Simulation summary

In4GaAl2P7 (R3m), -3% [0001] uniaxial strain, lateral dimensions fixed
functional: DFT-PBEsol
nearest-neighbor distance averaged over all atoms: 2.397 Å
shortest Al–neighbor distance in the first coordination shell: 2.319 Å
maximum distance from Al to its first-shell neighbors: 2.411 Å

TiTaAl4 (Imma), +3% uniaxial strain along [010], other dimensions held
functional: DFT-PBEsol
nearest-neighbor distance averaged over all atoms: 2.728 Å
shortest Al–neighbor distance in the first coordination shell: 2.701 Å
maximum distance from Al to its first-shell neighbors: 2.953 Å

Cs2Zn3N2Se (P6/mmm), same cell size and shape as Cs2Zn3N2S
functional: DFT (LDA)
nearest-neighbor distance averaged over all atoms: 2.382 Å
average distance from the Se site to its 6 nearest neighbors: 3.550 Å

ordered Ga0.5Al0.5As (R3m), same cell size and shape as GaAlP2
functional: DFT-PBEsol
nearest-neighbor distance averaged over all atoms: 2.369 Å
average distance from the As site to its 4 nearest neighbors: 2.370 Å

Cd3SeTe2 (P3m1), same cell size and shape as Hg3SeTe2
functional: DFT-PBEsol
nearest-neighbor distance averaged over all atoms: 2.733 Å
average distance from the Cd site to its 4 nearest neighbors: 2.768 Å

NiIn2O4 (I4/mmm), same cell size and shape as NiY2O4
functional: DFT (r2SCAN)
nearest-neighbor distance averaged over all atoms: 2.000 Å
average In-site bond length (first coordination sphere): 2.085 Å

L21 LaCu2In, -4.5% [111] uniaxial strain, lateral dimensions fixed
functional: DFT-PBEsol
nearest-neighbor distance averaged over all atoms: 2.772 Å
shortest In–neighbor distance in the first coordination shell: 2.743 Å
maximum distance from In to its first-shell neighbors: 2.938 Å

GeSb2Te4, two-dimensional (2D) nanosheet, uniaxial ΔL/L_0 = +1% along the in-plane direction orthogonal to a shortest lattice vector
functional: DFT (r2SCAN)
nearest-neighbor distance averaged over all atoms: 2.971 Å
out-of-plane distance between the outermost atoms: 11.10 Å
shortest Te–neighbor distance in the first coordination shell: 2.817 Å
maximum distance from Te to its first-shell neighbors: 3.334 Å
transverse in-plane strain ε_trans: -0.237 %

ABW-type CsAlSiO4, under +2.4% shear between [010] and [001]
functional: DFT-PBEsol
nearest-neighbor distance averaged over all atoms: 1.853 Å
shortest Al–neighbor distance in the first coordination shell: 1.742 Å
maximum distance from Al to its first-shell neighbors: 1.774 Å

TaW2 (Fmmm), biaxially strained by +2.4% in the (001) plane, cell otherwise fixed
functional: DFT-PBE
nearest-neighbor distance averaged over all atoms: 2.775 Å
shortest W–neighbor distance in the first coordination shell: 2.744 Å
maximum distance from W to its first-shell neighbors: 3.293 Å

NbWS4, two-dimensional (2D) nanosheet, isotropic in-plane strain of -1.5%
functional: DFT-PBE
nearest-neighbor distance averaged over all atoms: 2.423 Å
out-of-plane distance between the outermost atoms: 3.178 Å
shortest Nb–neighbor distance in the first coordination shell: 2.450 Å
maximum distance from Nb to its first-shell neighbors: 2.473 Å

L10 PtMn, under +3% shear between [100] and [001]
functional: DFT-PBE
nearest-neighbor distance averaged over all atoms: 2.693 Å
shortest Mn–neighbor distance in the first coordination shell: 2.693 Å
maximum distance from Mn to its first-shell neighbors: 2.795 Å